In single atom on defective free-standing graphene with one C vacancy; rev-vdW-DF2 on r2SCAN+rVV10 geometries (remark: not checked against measurements); energy barrier for passing through the monolayer from the landing site 4.33 eV
one Sr atom on free-standing pristine hexagonal bilayer SiO2; rev-vdW-DF2 on r2SCAN+rVV10 geometries (remark: not checked against measurements); energy barrier for passing through the monolayer from the landing site 1.61 eV
single Cu atom on free-standing monolayer 1H-WSe2 with one Se of the top layer substituted by O; r2SCAN+rVV10 (remark: not checked against measurements); top-to-bottom penetration barrier (E_b) from the as-landed adsorbed state 2.46 eV; energy barrier for penetration through the sheet from below, measured from the landing site 2.46 eV
one Cr atom on substrate-free graphene with a V_6 hole (one C6 ring removed) and one F attached to each of its 6 rim atoms; r2SCAN+rVV10 (remark: not checked against measurements; a trap on the path costs more to leave); energy barrier for passing through the monolayer from the landing site 0.65 eV
Na single atom on free-standing 1H-phase MoS2 monolayer with one Re dopant occupying one Mo site; RPBE on r2SCAN+rVV10 geometries (remark: not checked against measurements); energy barrier for passing through the monolayer from the landing site 7.37 eV
one Pd atom on free-standing monolayer 1T-HfSe2 with two Se vacancies, one in each face and as close as they can be; rev-vdW-DF2 on r2SCAN+rVV10 geometries (remark: not checked against measurements; the empty opening is metastable; leaving the opening costs more); energy barrier for passing through the monolayer from the landing site 0.90 eV
one Sn adatom on free-standing graphene with a ring vacancy, i.e. six atoms of one hexagon missing; r2SCAN+rVV10 (remark: not checked against measurements; the atom falls into the opening, which then holds it; leaving the opening costs more); energy barrier for passing through the monolayer from the landing site 0.00 eV
one sodium atom on an unsupported, defect-free monolayer of InSe; r2SCAN+rVV10 (remark: not checked against measurements); energy barrier for passing through the monolayer from the landing site 2.36 eV